DFT results

| Formula | Case | Functional | Remark | Solution energy (taking up rock-salt BaO and giving off monoclinic HfO2) [eV per Ba] | Change on doping in the vacuum-level step (face near the dopants minus far face) [eV] |
|---|---|---|---|---|---|
| freestanding (101)-oriented tetragonal HfO$_2$ (P42/nmc) thin film with a thickness of 6 cation layers | Miller indices based on a 3.6 × 3.6 × 5.2 Å unit cell, unpassivated, 1 Ba_Hf + 1 V_O per 45 Å² cell, Ba in the surface cation layer | PBEsol on r2SCAN+rVV10 geometries | not checked against measurements; the doped film is only metastable | -1.997 | -1.25 |